1. Mn2Ga2Al2Te7Se in Pm: r2SCAN+rVV10 bulk elastic modulus 33 GPa
2. AsS2 in #4: r2SCAN+rVV10 bulk elastic modulus 18 GPa
3. copper zinc iodide Cu2ZnI4 in #121: r²SCAN bulk elastic modulus 23 GPa
4. holmium iridium boride Ho8Ir24B5 in #166: r²SCAN bulk elastic modulus 246 GPa
5. PbNdMgOsO6 in #4: r²SCAN bulk elastic modulus 153 GPa
6. Rb-Pb-Sn compound Rb4Pb3Sn in #82: r2SCAN+rVV10 bulk elastic modulus 14 GPa
7. Co2N in P-4m2: r²SCAN bulk elastic modulus 188 GPa
8. Cu2BeO4 in Fd-3m: r2SCAN+U bulk elastic modulus 204 GPa
9. LiMgSc3V2N6 in #160: r²SCAN bulk elastic modulus 193 GPa
10. barium ruthenium oxide BaRu2O7 in #40: r²SCAN bulk elastic modulus 56 GPa
11. magnesium vanadium oxide MgVO2 in #166: r2SCAN+U bulk elastic modulus 175 GPa
12. Mg6CoRu3 in R32: r²SCAN bulk elastic modulus 98 GPa
13. Cr3Be3C in Fd-3m: GGA-PBEsol bulk elastic modulus 234 GPa
14. cesium mercury sulfide Cs2HgS2 in #12: r2SCAN+rVV10 bulk elastic modulus 13 GPa
15. tantalum manganese carbide Ta3Mn3C in #109: r²SCAN bulk elastic modulus 162 GPa
16. Y3VC2N2 in #194: r²SCAN bulk elastic modulus 176 GPa